DFT results

Crystal, Space group, Case, Functional, Result
Co7Ta6 μ phase, -, -, PBEsol, elastic stiffness coefficient c33 468.4 GPa; elastic stiffness coefficient c44 95.04 GPa; Hill-averaged Poisson ratio 0.298; polycrystalline longitudinal elastic wave velocity v_l 5.361 km s⁻¹; v_t (polycrystal) 2.877 km s⁻¹; θ_D from the mean sound velocity 404.4 K
Cd2HgTe3 (cadmium mercury telluride), "Cc, #9", "(010) surface plane, 20.7 Å thick film", r2SCAN+D3(BJ), ionisation energy 5.37 eV